First-principles data

β-silicon nitride, Ge_{Si}-Hf_{Si}, charge -1, spin 1/2, about C1 symmetry, nucleus: Si with 4 N at 1.65 to 1.74 Å, 3.09 Å from the atom with the most spin by DFT-HSE06 (remark: this charge is never the stable one) → net spin on the atom (in its Voronoi cell) 0.014 electrons, net s spin on the atom (in its PAW sphere) 0.006 electrons, net p spin on the atom (in its PAW sphere) 0.008 electrons, net d spin on the atom (in its PAW sphere) 0.001 electrons
hydroxylated anatase TiO2(001) surface (4.7 terminal OH/nm²), surface O atom (bonded to H and Ti, and to Hf of the adsorbate; 0.3 Å above the adsorbate-free surface's top heavy atom) beside intact adsorbed HfF4, at a coverage of 0.78/nm² by r2SCAN+rVV10 (remark: the real surface's full reconstruction is left out) → bond length O-H 0.96 Å, bond length O-Ti 1.99 Å, bond length O-Hf (to the adsorbate) 2.16 Å